Simulation summary

According to HSE, diffusion of interstitial chromium in zincblende zinc(II) selenide (q=+1, unpaired electrons: 5) (remark: this method missed its lab check) has a migration energy Em for 3D transport of 0.42 eV.
At the r²SCAN level, migration of the Bi_C–V_C pair in diamond-cubic carbon (q=-1) (remark: r2SCAN's barrier changed by -0.99 eV from the smaller supercell to the larger, so it may not be converged in the cell's size) shows a migration barrier for 3D percolation of 10.45 eV and a highest transition state energy for dopant hopping of 10.45 eV.
According to HSE06 on a learned potential's paths, copper vacancy migration in kesterite-type CZGS (ion charge: 1, path: the easiest) has a migration energy barrier of 0.93 eV.
At the HSE level, diffusion of interstitial silicon in rutile stannic oxide (q=+4) (remark: In r2SCAN a form with the displaced host atom further from the guest, or the host further rearranged, lies up to 0.2 eV below the lowest compact form) shows a migration energy barrier along the [0 0 1] direction of 0.26 eV.
According to HSE, diffusion of interstitial antimony in corundum aluminum oxide (q=-1) (remark: In r2SCAN a form with the displaced host atom further from the guest, or the host further rearranged, lies up to 0.2 eV below the lowest compact form; this method missed its lab check) has a migration energy Em for 3D transport of 1.04 eV.
According to r²SCAN, migration of the In_Ti–V_Ti pair in rocksalt titanium monocarbide (remark: The search reached its limit of time before it had tried every likely hop, so a lower path is likelier than usual; The C atoms round a vacancy of Ti can bond to each other in many ways, of which a search meets only some) has a migration barrier for 3D percolation of 5.81 eV and a highest transition state energy for dopant hopping of 5.63 eV.
At the r2SCAN on a learned potential's paths level, Ta migration by the vacancy mechanism in Ta (Im-3m) (path: the easiest) shows a migration energy barrier of 0.77 eV.
According to HSE06 on a learned potential's paths, O migration by the vacancy mechanism in Mg2TiO4 (P4122) (charge: -2, path: the easiest) has a migration energy barrier of 0.78 eV.